First-principles data

crystal & space group & system & functional & remark & result \\
\hline
O$_2$ as a molecular interstitial in an amorphous InGaZnO$_4$ matrix & - & mean over sites beside voids, Fermi level at the conduction band minimum, against O2 gas & HISS & a learned potential made the glass; not checked against measurements, and a related check on crystals missed; without dispersion & energy required to form the defect in charge state 0 0.94 eV; energy required to form the defect in charge state -1 -0.36 eV; energy required to form the defect in charge state -2 -1.16 eV \\
α-quartz SiO$_2$(0001) terminated by 9.7 geminal silanols per nm², after OH → F exchange of 9.7 per nm² & - & removal of one surface atom as SiF4(g), 1.44 nm² cell & HSE06//r2SCAN+rVV10 & not checked against measurements; an upper bound & removal energy at the easiest site found, with any ligands taken from the surface 5.58 eV \\
wurtzite ZnO & - & Pt-for-Zn substitution, charge +1, spin 1/2, about Cs symmetry, nucleus: Zn with 4 O at 1.95 to 2.03 Å, 3.07 Å from the atom with the most spin & DD-PBE0 on HSE06 geometries & - & eQV_zz/h (⁶⁷Zn) 18.9 MHz; local spin population from Voronoi analysis 0.000 electrons \\
HfN & Fm$\bar{3}$m & Li in an interstitial position & optB86b-vdW on r2SCAN geometries & not checked against measurements & dissolution energy of Li, referenced to bulk Li 4.54 eV \\
the gas-phase dissociative ionization e⁻ + WHCl3 → WHCl2⁺ + Cl + 2 e⁻ & - & - & CCSD(T)//ωB97X-D3(BJ) & not checked against measurements & reaction threshold energy from thermochemistry at 0 K 12.33 eV \\
Cu$_2$Al$_3$ & P$\bar{3}$m1 & - & DFT (PBEsol) & not checked against measurements & ρλ along the a axis at constant λ 12.6 ×10⁻¹⁶ Ω m²; resistivity–mean free path product for transport along c, constant-λ approximation 14.4 ×10⁻¹⁶ Ω m²; ρλ averaged over directions at constant λ 13.2 ×10⁻¹⁶ Ω m² \\
clean Mo(110) surface & - & Mo(CO)6 adsorbed on a full inhibitor layer of (dimethylamino)trimethylsilane (bound by SiMe3(NMe2) → SiC5H14N* + ½ H2; 2.0 per nm²), 1.54 nm² cell, gas at 10 Pa & transition-state theory on optB88-vdW//r2SCAN+rVV10 & not checked against measurements; it binds more strongly between the inhibitors; its electronic state is in doubt; with estimated vibrations & log10(equilibrium coverage) of the molecularly adsorbed species at 250 °C, as a fraction of sites and with reactions neglected -9.2 \\
clean InN (11$\bar{2}$0) & - & reaction Mg(C5H5)2(g) → MgC5H5* + C5H5* (dissociative adsorption; MgC5H5 goes to the N atom and C5H5 to the In atom) at two bonded surface atoms (bare In and bare N), 1.40 nm² cell & rev-vdW-DF2//r2SCAN+rVV10 & not checked against measurements & E$_{rxn}$ at the most stable site found (product vs. separated reactants) -1.30 eV \\